First-principles data

Crystal, System, Method, Remark, Result
InGaZnO₄ in the amorphous state, "Ga atom (bonded to 5 O; 3.82 Å from the defect) at an O vacancy (charge +2; the missing O was bonded to 2 In, 1 Ga and 1 Zn; nearest metals Ga at 2.2 Å, Zn at 2.4 Å, In at 2.4 Å, In at 3.0 Å and Zn at 3.4 Å)", r2SCAN, such values missed their lab check; a learned potential made the glass, ⁷¹Ga quadrupole coupling C_Q (eQV_zz/h) 15.7 MHz; electric-field-gradient (EFG) asymmetry η 0.80
amorphous Ga-Zn oxide (Ga:Zn = 1:1), "Ga atom (bonded to 4 O; 2.27 Å from the defect) at interstitial H (charge -1; as a hydroxyl; nearest metals Zn at 2.3 Å, Ga at 2.3 Å, Ga at 2.5 Å, Ga at 3.2 Å and Zn at 3.3 Å)", HSE06 on r2SCAN geometries, "such values missed their lab check; a learned potential made the glass; it may ionize in a larger cell; metals trap two of the electrons, and in HSE06 such forms are almost never as stable as charge +1; includes a lasting rearrangement of the glass", ⁷¹Ga quadrupole coupling C_Q (eQV_zz/h) 13.8 MHz
a-InGaO (In:Ga = 1:2), "Ga atom (bonded to 4 O at 1.81 to 1.93 Å), defect-free quenched configuration #2", r2SCAN, such values missed their lab check; a learned potential made the glass, ⁷¹Ga quadrupole coupling C_Q (eQV_zz/h) -22.8 MHz; electric-field-gradient (EFG) asymmetry η 0.66
amorphous InGaZnO_x (In/Ga/Zn molar ratio 2/1/1), "Ga atom (with a share of the trapped electrons; neighbours O at 1.89, 2.01 and 2.06 Å; nearest metal Ga at 2.63 Å; 1.43 Å from the defect) at an O vacancy (charge 0; the missing O was bonded to 2 Ga and 1 Zn; nearest metals Ga at 1.4 Å, Ga at 1.5 Å, Zn at 2.1 Å, Ga at 2.8 Å and Ga at 3.7 Å)", r2SCAN, such values missed their lab check; a learned potential made the glass, ⁷¹Ga quadrupole coupling C_Q (eQV_zz/h) -31.3 MHz; electric-field-gradient (EFG) asymmetry η 0.63
amorphous InGaZnO_x (In/Ga/Zn molar ratio 1/3/2), "Ga atom (bonded to 4 O at 1.80 to 1.85 Å), defect-free quenched configuration #7", r2SCAN with semicore states, such values missed their lab check; a learned potential made the glass, ⁷¹Ga quadrupole coupling C_Q (eQV_zz/h) -10.0 MHz
Ga₂O₃ in the amorphous state, "Ga atom (bonded to 4 O; to 5 O without the defect; 2.43 Å from the defect) at interstitial H (charge +1; as a hydroxyl; nearest metals Ga at 2.4 Å, Ga at 2.5 Å, Ga at 2.6 Å, Ga at 2.7 Å and Ga at 3.2 Å)", HSE06 on r2SCAN geometries, such values missed their lab check; a learned potential made the glass, ⁷¹Ga quadrupole coupling C_Q (eQV_zz/h) 12.9 MHz
amorphous In-Ga-Zn oxide (In:Ga:Zn = 2:3:1), "Ga atom (bonded to 5 O; 2.81 Å from the defect) at interstitial H (charge -1; as a hydroxyl; nearest metals Zn at 2.5 Å, Ga at 2.5 Å, Ga at 2.6 Å, Ga at 2.8 Å and Ga at 3.2 Å)", LAK on r2SCAN geometries, "such values missed their lab check; a learned potential made the glass; metals trap two of the electrons, and in HSE06 such forms are almost never as stable as charge +1", ⁷¹Ga quadrupole coupling C_Q (eQV_zz/h) -12.4 MHz
amorphous InGaZnO_x (In/Ga/Zn molar ratio 2/2/1), "Ga atom (bonded to 6 O; 3.55 Å from the defect) at interstitial H (charge -1; as H on metal; nearest metals Zn at 1.8 Å, In at 1.8 Å, Ga at 2.5 Å, Ga at 3.1 Å and In at 3.2 Å)", HSE06 on r2SCAN geometries, such values missed their lab check; a learned potential made the glass; usually not the lowest form at this charge, ⁷¹Ga quadrupole coupling C_Q (eQV_zz/h) -23.5 MHz
amorphous Ga-Zn oxide (Ga:Zn = 2:1), "Ga atom (neighbours O at 1.83, 1.84, 1.86 and 1.92 Å; nearest metal Zn at 2.95 Å; 2.43 Å from the defect) at interstitial H (charge +1; as a hydroxyl; nearest metals Ga at 2.4 Å, Zn at 2.5 Å, Ga at 2.7 Å, Ga at 2.8 Å and Zn at 2.8 Å)", LAK on r2SCAN geometries, "such values missed their lab check; a learned potential made the glass; the sign means little, as η is near 1", ⁷¹Ga quadrupole coupling C_Q (eQV_zz/h) 19.7 MHz; electric-field-gradient (EFG) asymmetry η 1
amorphous InGaZnO_x (In/Ga/Zn molar ratio 1/3/6), "Ga atom (bonded to 5 O at 1.82 to 2.05 Å), defect-free quenched configuration #4", HSE06 on r2SCAN geometries, such values missed their lab check; a learned potential made the glass, ⁷¹Ga quadrupole coupling C_Q (eQV_zz/h) -17.2 MHz
amorphous InGaZnO_x (In/Ga/Zn molar ratio 1/2/1), "Ga atom (bonded to 4 O; 3.76 Å from the defect) at interstitial H (charge -1; as a hydroxyl; nearest metals In at 2.5 Å, In at 2.6 Å, In at 2.6 Å, Ga at 2.9 Å and In at 3.0 Å)", r2SCAN, "such values missed their lab check; a learned potential made the glass; it may ionize in a larger cell; metals trap two of the electrons, and in HSE06 such forms are almost never as stable as charge +1; includes a lasting rearrangement of the glass", ⁷¹Ga quadrupole coupling C_Q (eQV_zz/h) -12.1 MHz; electric-field-gradient (EFG) asymmetry η 0.43
a-InGaO (In:Ga = 1:5), "Ga atom (bonded to 4 O; 3.70 Å from the defect) at an O vacancy (charge 0; the missing O was bonded to 1 In and 2 Ga; nearest metals In at 1.5 Å, Ga at 1.8 Å, Ga at 2.5 Å, Ga at 3.4 Å and Ga at 3.7 Å)", LAK on r2SCAN geometries, such values missed their lab check; a learned potential made the glass, ⁷¹Ga quadrupole coupling C_Q (eQV_zz/h) 15.6 MHz